{"formula": "cubic Co4NbW", "sg": "F-43m", "xc": "GGA-PBEsol", "net magnetic moment μ [μB per atom]": 0.15}
{"formula": "hexagonal MnMoP2", "sg": "P6_3/mmc", "case": "(11-20) face, 8.0 Å film", "xc": "GGA-PBEsol", "remark": "doubtful", "net magnetic moment μ [μB per atom]": 0.10}
{"formula": "Zr3Co2Au", "sg": "P4/mmm", "xc": "GGA-PBEsol", "net magnetic moment μ [μB per atom]": 0.00}
{"formula": "orthorhombic Fe3Ir", "sg": "Pmmn", "case": "(100) face, 4.0 Å film", "xc": "HSE", "net magnetic moment μ [μB per atom]": 2.59}
{"formula": "cubic Cr2MnV", "sg": "F-43m", "case": "(110) face, 10.0 Å film", "xc": "GGA-PBEsol", "remark": "doubtful", "net magnetic moment μ [μB per atom]": 0.12}
{"formula": "tetragonal GaMn2W", "sg": "P4/mmm", "case": "(110) face, 6.3 Å film", "xc": "HSE", "net magnetic moment μ [μB per atom]": 1.46}
{"formula": "cubic manganese aluminum", "sg": "Pm-3m", "case": "(110) face, 18.5 Å film", "xc": "LDA (VWN)", "net magnetic moment μ [μB per atom]": 1.16}
{"formula": "trigonal CsMo2O8V", "sg": "P-3m1", "case": "(10-10) face, 9.8 Å film", "xc": "LDA", "net magnetic moment μ [μB per atom]": 0.17}
{"formula": "tetragonal FeHf3Rh2", "sg": "P4/mmm", "case": "(110) face, 8.8 Å film", "xc": "r²SCAN", "net magnetic moment μ [μB per atom]": 0.18}
{"formula": "trigonal Ni2S3Sn", "sg": "P-3m1", "xc": "HSE12s", "remark": "doubtful: it relaxed to a cell whose proportions differ from the given one's by over 8%", "net magnetic moment μ [μB per atom]": 0.17}
{"formula": "monoclinic CoNi2RhRu2", "sg": "Cm", "xc": "HSEsol", "net magnetic moment μ [μB per atom]": 1.03}
{"formula": "AuCu3-type GaPu3", "case": "(311) face, 4.0 Å film", "xc": "LDA", "remark": "not the ground state", "net magnetic moment μ [μB per atom]": 4.37}
{"formula": "Co3Cu", "sg": "R-3m", "case": "(11-20) surface, 6.1 Å film", "xc": "GGA-PBEsol", "net magnetic moment μ [μB per atom]": 1.30}
{"formula": "tetragonal Co3Rh", "sg": "P4/mmm", "xc": "LDA", "net magnetic moment μ [μB per atom]": 1.20}
{"formula": "Ruddlesden–Popper potassium tetrafluoronickelate(II)", "case": "(001) face, 6.5 Å film", "xc": "HSE", "remark": "not the ground state", "net magnetic moment μ [μB per atom]": 0.29}
{"formula": "tetragonal Co2Ni", "sg": "I4_1/amd", "case": "(001) face, 10.3 Å film", "xc": "BEEF-vdW", "net magnetic moment μ [μB per atom]": 1.37}
{"formula": "Co2NiPt7Cu6", "sg": "P1", "xc": "r²SCAN", "net magnetic moment μ [μB per atom]": 0.39}
{"formula": "Ta3VPt4", "sg": "Fmm2", "xc": "HSE", "net magnetic moment μ [μB per atom]": 0.11}
{"formula": "tetragonal CrFe2Ni5", "sg": "I4/mmm", "xc": "LDA", "remark": "doubtful", "net magnetic moment μ [μB per atom]": 0.62}
{"formula": "hexagonal C2MnY", "sg": "P6_3/mmc", "xc": "r²SCAN", "net magnetic moment μ [μB per atom]": 0.63}
{"formula": "LaCoSb2", "sg": "P4/nmm", "case": "(101) surface, 4.0 Å film", "xc": "r²SCAN", "net magnetic moment μ [μB per atom]": 0.29}
{"formula": "tetragonal iron monoboride", "sg": "I4_1/amd", "xc": "r²SCAN", "net magnetic moment μ [μB per atom]": 0.78, "experiment": "FeB (Pnma): saturation moment per atom 0.56 μB (extrapolated to 0 K)"}
{"formula": "Ir2BiO6", "sg": "P-31m", "case": "(11-20) surface, 5.3 Å film", "xc": "r²SCAN", "remark": "not the ground state", "net magnetic moment μ [μB per atom]": 0.13}
{"formula": "monoclinic FeIr2Ni8", "sg": "C2/m", "case": "(110) face, 3.4 Å film", "xc": "HISS", "net magnetic moment μ [μB per atom]": 1.24}